Calculated properties

r²SCAN+rVV10 run on Ge3Nb8SiTe16 in P-1, (100) surface finished: surface energy γ = 0.17 J m⁻²